Calculated properties

AlBa2Te4 (P2_1/m), neutral vacancy on the Ba sublattice (V(Ba)) (8-fold site), 28-atom cell
functional: LDA
remark: doubtful: the cells may differ in a second way, such as a distortion that only some of them made, so their differences needn't come from the stated change
electronic density of states near the Fermi level (within about 0.4 eV): 0.613 states/eV per atom